Q: What does DFT-r2SCAN give for TaNbC (Pmc21)?
A: The average bond length from Ta to its 3 closest atoms is 2.185 Å.